We ran DD-PBE0 on HSE06 geometries on Zn on Si's site next to interstitial Cr in diamond cubic Si [Fd-3m] (charge 0, spin 2, about Cs symmetry, nucleus: Cr with 1 Zn at 2.45 Å and 9 Si at 2.54 to 2.84 Å, part of the defect and with the most spin) (remark: not checked against measurements) and found that its quadrupole coupling eQVzz/h of ⁵³Cr is 12.2 MHz.